Calculated properties

| Formula | Theory | VBO (InSe relative to AlGaAs$_{2}$) [eV] | CBO (InSe relative to AlGaAs$_{2}$) [eV] |
|---|---|---|---|
| InSe(0001) (P6$_{3}$/mmc) deposited on AlGaAs$_{2}$(100) [zincblende (110)] | r2SCAN+rVV10 with HSE06 band edges | -0.26 | -0.89 |